r2SCAN gives the 42 In atoms in amorphous phase of In-Ga-Zn-O with 3:1:1 cation stoichiometry (no defects, quench #5) (remark: not checked against measurements; a learned potential made the glass) an rms deviation of per-atom initial-state In 1s shifts from their mean of 0.22 eV, a minimum initial-state In 1s binding energy shift relative to the mean of -0.60 eV and a most positive initial-state In 1s chemical shift from the average binding energy of these indium atoms of 0.40 eV.
r2SCAN predicts that the 48 In atoms in amorphous phase of In-Ga-Zn-O with 4:1:1 cation stoichiometry (no defects, quench #5) (remark: not checked against measurements; a learned potential made the glass) has an rms deviation of per-atom initial-state In 1s shifts from their mean of 0.29 eV, a minimum initial-state In 1s binding energy shift relative to the mean of -0.61 eV and a most positive initial-state In 1s chemical shift from the average binding energy of these indium atoms of 0.67 eV.
r2SCAN gives the 72 In atoms in amorphous In₂O₃ (a-In₂O₃) (no defects, quench #7) (remark: not checked against measurements; a learned potential made the glass) an rms deviation of per-atom initial-state In 1s shifts from their mean of 0.28 eV, a minimum initial-state In 1s binding energy shift relative to the mean of -0.72 eV and a most positive initial-state In 1s chemical shift from the average binding energy of these indium atoms of 0.50 eV.
r2SCAN gives the 36 In atoms in amorphous phase of In-Ga-Zn-O with 3:2:1 cation stoichiometry (no defects, quench #4) (remark: not checked against measurements; a learned potential made the glass) an rms deviation of per-atom initial-state In 1s shifts from their mean of 0.32 eV, a minimum initial-state In 1s binding energy shift relative to the mean of -0.68 eV and a most positive initial-state In 1s chemical shift from the average binding energy of these indium atoms of 0.83 eV.